Calculated properties

## exchange reaction SiH3N(CH3)2(g) + SiF4(g) → SiH2FN(CH3)2(g) + SiHF3(g)
ωB97M-V//ωB97X-D3(BJ) results
remark: not checked against measurements
activation enthalpy ΔH‡ at 298 K for the singlet pathway from isolated reactants: 127.5 kJ/mol

## aqueous cleavage of the Si-O bond of Si(OSi(OH)3)2(OH)-OSi(OH)3 (a cluster model of SiO2) by H3PO4, associative pathway, 3 additional explicit waters, etchant concentration 1 mol/L
ωB97M-V/SMD//B3LYP-D4 results
remark: this method missed its lab check
gas-phase electronic energy term in the Gibbs free energy barrier ΔG‡ at 25 °C: -107.5 kJ/mol
solvation contribution to the Gibbs free energy of activation (implicit solvent, 25 °C): 93.8 kJ/mol
zero-point vibrational energy (ZPVE) contribution to the Gibbs energy of activation at 25 °C: 8.8 kJ/mol
thermal enthalpy contribution to the Gibbs free energy of activation at 25 °C: -7.9 kJ/mol
entropic component of the activation free energy (−TΔS, 25 °C): 79.3 kJ/mol

## HF attack on a Si(OH)3-OSi(OH)2F cluster representing SiO2 with Si–O bond rupture in aqueous medium, associative pathway, 3 additional explicit waters, etchant concentration 1 mol/L
ωB97M-V/C-PCM//B3LYP-D4 results
remark: this method missed its lab check
Gibbs energy of activation at 25 °C taken as the largest increase from the reactants or any preceding minimum: 56.7 kJ/mol
log10 of the Eyring rate constant per bond (s⁻¹) at 25 °C and 1 M etchant: 2.9

## initially bare Al(111), then modified (added Cl: 10.9 per nm²), recoil ejection of AlCl2 from the surface, kick along the outward normal to the group AlCl2 as a whole, which has 2 Al-Cl bonds to the surface and whose Al lies 1.96 Å below the highest atom, 0.83 nm² cell at 0 K
PBEsol on r²SCAN geometries results
remark: the same calculation in r2SCAN missed its lab check on differences between elements' cohesive energies
neutral AlCl2 removal energy at frozen geometry: 3.60 eV

## bilayer of GaSe-type Ga2SSe (Se-Ga-Ga-S from the bottom) on GaSe in AbbA AccA stacking, stacking sequence read from the bottom up, capital letters denote anions, lattice-matched by strain
HSE06-D3(BJ) on r²SCAN+rVV10 geometries results
remark: not checked against measurements; sensitive to the layer spacing, which this method didn't relax
stacking energy relative to AbbA BaaB: 98.52 meV per unit cell

## FeSi-type RuSi (P213), Au interstitial, μi = μi(pure element) for every species
DFT-HSE06 results
remark: an unsure finite-size correction; a lower state may be missing; not checked against measurements
formation energy (EF = Eg/2): 7.04 eV
favoured charge state with the Fermi energy at the middle of the band gap: 0.00 e
ΔEf(q = +1) with the Fermi energy at the VBM: 6.80 eV
ΔEf(q = 0) with the Fermi energy at the VBM: 7.04 eV
ΔEf(q = -1) with the Fermi energy at the VBM: 7.50 eV

## β-phase Si3N4 (0001) surface with areal densities of 6.0 NH2/nm² and 6.0 NH/nm², band of the N-H stretch of hydrogen-bonded NH2 bonded to Hf and Si (the lower in wavenumber of 2 such; one mode per cell) at the reacting site after the step N-HfCl3* + NH3 → N-HfCl2(NH2)* + HCl (earlier: HfCl4 binds at N-H and loses Cl as HCl), cell covering 1.5 square nanometres
rev-vdW-DF2 results
remark: such values missed their lab check in r2SCAN+rVV10; the product may have lower forms
ω_harm: 3079 cm^-1

## hafnon (HfSiO4), complex of a P-on-Si substitution and an Y-on-Hf substitution, charge -1, spin 1/2, about C1 symmetry, nucleus: O with 1 P at 1.58 Å, 1 Hf at 2.24 Å and 1 Y at 2.32 Å, 1.58 Å from the atom with the most spin
PBEsol on HSE06 geometries results
remark: this charge is never the stable one
isotropic ¹⁷O HFCC: -8.97 MHz
axial component of the ¹⁷O hyperfine tensor, (A∥ − A_iso)/2: -3.42 MHz
¹⁷O CQ: -5.22 MHz
Voronoi atomic spin population ρ: 0.020 electrons

## alpha-Al2O3 (R-3c), complex of a Zn-on-Al substitution and a Zn-on-Al substitution, charge -1, spin 1/2, about C1 symmetry, nucleus: Zn with 6 O at 1.92 to 2.16 Å, part of the defect, 2.08 Å from the atom with the most spin
r²SCAN on HSE06 geometries results
remark: HSE06, which gave the structure, may spread the hole too far
quadrupole coupling constant of ⁶⁷Zn: 20.1 MHz
Voronoi atomic spin population ρ: 0.090 electrons

## quartz-type GeO2, complex of a F-on-O substitution and a F-on-O substitution, charge +1, spin 1/2, about C1 symmetry, nucleus: Ge with 4 O at 1.73 to 1.74 Å, 3.39 Å from the atom with the most spin
PBEsol on HSE06 geometries results
remark: this charge is never the stable one; the isotropic part lacks core polarization
⁷³Ge isotropic HF parameter a: -37.5 MHz
uniaxial part (A∥ − A_iso)/2 of the Ge-73 hyperfine tensor: -1.57 MHz

## β-Ga2O3 (C2/m), native O interstitial, N↑ − N↓ equivalent to 0 μB at q = 0 and 1 μB at q = -1, higher-lying local minimum at q = 0
HISS results
remark: a lower electronic state was found; one charge is never the lowest (negative U); such values missed their lab check
Franck–Condon shift dFC in charge state 0, from the geometry of charge state -1: 3.35 eV

## bare wurtzite ZnO(10-10), ordered monolayer of the thiol C11H24S (R-SH → RS* + H*, R = undecyl, H* on a surface anion), 4.47 molecules/nm², 3 per cell
r²SCAN+rVV10 on rev-vdW-DF2 geometries results
remark: this kind of calculation missed its lab check; such changes were mostly too negative
work function shift relative to the uncoated surface, from the vacuum potential step in the absence of band bending: -0.76 eV

## hexagonal La2O3 (P-3m1), Si on La's site next to a vacancy of O, charge 0, spin 1/2, on the O site with 4 La at a mean 2.39 Å, about Cs symmetry, nucleus: O with 4 La at 2.36 to 2.41 Å, 4.66 Å from the atom with the most spin
DD-PBE0 on HSE06 geometries results
remark: this charge is never the stable one
isotropic ¹⁷O HFCC: -1.79 MHz
axial component of the ¹⁷O hyperfine tensor, (A∥ − A_iso)/2: -1.71 MHz
Voronoi atomic spin population ρ: 0.027 electrons

## gaseous Cu(nacnac)(NH3), name: ammine(N,N'-dimethyl-2,4-pentanediiminato)copper
G0W0@ωB97X-D3(BJ)//ωB97X-D3(BJ) results
remark: not checked against measurements
binding energy of occupied level 7, counted from the highest, with levels of like energy grouped: 9.8 eV
binding energy of occupied level 8, counted from the highest, with levels of like energy grouped: 10.4 eV
binding energy of occupied level 9, counted from the highest, with levels of like energy grouped: 10.7 eV
binding energy of occupied level 10, counted from the highest, with levels of like energy grouped: 12.0 eV
binding energy of occupied level 11, counted from the highest, with levels of like energy grouped: 12.1 eV
binding energy of occupied level 12, counted from the highest, with levels of like energy grouped: 13.2 eV

## amorphous In-Ga-Zn oxide (In:Ga:Zn = 1:3:6), O atom (of a hydroxyl; neighbours Zn at 1.96 Å (which has 4 O), In at 2.03 Å (4 O); H at 0.993 Å; 0.99 Å from the defect) at interstitial H (charge +1; as a hydroxyl; nearest metals Zn at 2.5 Å, Ga at 2.7 Å, In at 2.8 Å, Zn at 3.0 Å and Zn at 3.1 Å), 1 eV broadening, energy scale calibrated to ZnO's measured peak
LAK with a full core hole on r²SCAN geometries results
remark: such values missed their lab check; a learned potential made the glass
O K-edge absorption onset at a cross section of 0.25 Mb: 533.05 eV
O K-edge XAS centroid (528–548 eV): 539.69 eV
position of the 1st of 2 absorption peaks at the O K edge: 538.8 eV
energy of the 2nd of 2 peaks in the O K-edge XANES: 544.7 eV

## the reaction Zr(N(CH3)2)3(Cp)* → Zr(N(CH3)2)2(Cp)* + N(CH3)2* on Al-terminated D023-ZrAl3(110)
optB88-vdW//rev-vdW-DF2 results
remark: this method puts whole depositions too far uphill
reaction energy with each species adsorbed separately: -2.02 eV

## NiAl (Pm-3m), unsupported (110) film with a thickness of 5.06 nm, made, 25 atomic layers thick, [001] transport at 300 K, states projected onto atom-centered spheres
DFT-r2SCAN results
G_layer/G_total (ballistic, layer 13 from the top, Al/Ni): 3.9 %

## a-Ta2O5 with OH coverage of 4.7 nm⁻², C atom (in C6H18N3Ta; bonded to 3 H and N; one of 6 alike) of the adsorbed product of the step O-H* + O-Ta(NMe2)4* → (O)2Ta(NMe2)3* + HNMe2 (earlier: Ta(NMe2)5 binds at O-H and loses NMe2 as HNMe2), areal coverage of 0.79 per square nanometer
PBEsol ΔSCF on r²SCAN+rVV10 geometries results
remark: its lab check passed, but had no case like this; one small patch, and a learned potential made the glass; the surface is metastable, as it has a lower form; the product may have lower forms
C 1s binding energy (referenced to the vacuum level of the adsorbate-free surface, calibrated to one measured line): 290.53 eV

## α-quartz SiO2 (P3221), B on Si's site next to interstitial Li, in its lowest form at each charge
DFT-r2SCAN results
remark: the supercell may bias an open shell's anisotropy; not checked against measurements
gradient of formation energy against tensile biaxial strain, (001) plane, charge +1, p-type limit (EF at VBM): -15 meV/%
lowest slope of formation energy vs. tensile strain among defect orientations, uniaxial stress along [100], charge +1, Fermi level at the valence band maximum: -42 meV/%
formation energy change per unit tensile strain under [100] uniaxial stress, highest value over orientations, q = +1, EF at the valence band maximum: 22 meV/%

## reaction CH4* → CH3* + H* on Al-terminated γ-TiAl(110) precovered with 4.4 Al(CH3) per nm², 1.37 nm² of surface per periodic cell
rev-vdW-DF2 results
remark: not checked against measurements
reaction energy with each species adsorbed separately: 0.58 eV

## CoSi2 (Fm-3m), one added atom of nickel, kick-out configuration on an Co site
DFT-r2SCAN results
Ni Bader charge: -1.14 e
Ni magnetic moment: 0 μB
trace of the relaxation volume tensor: 3.4 Å3
minimum Ni-Si distance: 2.32 angstrom

## pristine Ru(0001), C atom (in C7H9; bonded to 3 C, and to Ru of the surface) of the adsorbed product of the step Ru(EtCp)2 → Ru(EtCp)* + EtCp*, areal coverage of 0.99 per square nanometer
r²SCAN on r²SCAN+rVV10 geometries results
remark: the product may have lower forms
ground-state Bader charge of C: -0.13 e
Q_Bader of C (final state, incl. core-hole charge): -1.17 e
Bader electrons gained by the adsorbate upon core-hole creation (overestimates the charge transfer): 0.86

## substitutional antimony on an ruthenium site in a-Ru50Ta50, averaged over sites
DFT-r2SCAN results
remark: not checked against measurements; a learned potential made the glass; only 2 sites gave a value
E_sub with μ_Sb and μ_Ru set to the bulk elements: 0.61 eV

## Ca+W co-substituted HfO2 with the tetragonal P42/nmc structure (cation-site fractions: 6.25% Ca, 6.25% W), zero pressure, one Hf28Ca2W2O64 SQS
r²SCAN+rVV10 results
remark: this method missed its lab check; the tetragonal cell is distorted, and is tetragonal only on average; linear only in small fields; functionals disagree widely
average clamped static dielectric constant: 46.0
minimum principal static dielectric constant (clamped, constant strain): 20.9
intermediate principal static dielectric constant (strain-clamped): 46.7
largest principal static dielectric constant at fixed strain: 70.6